Simulation summary

Crystal, Symmetry, System, Theory, Remark, Result
CrPCl, -, 2D sheet, vdW-DF-C09, doubtful, IP 6.4 eV
Sn2Ge2SSe3, Pm, 2/2 superlattice, rev-vdW-DF2, -, E_f -0.4 eV/atom